Compound, Symmetry, Theory, Remark, Net moment [μB/atom]
orthorhombic CsHoZnTe₃, Cmcm, r²SCAN, 4f moments left out, 0.00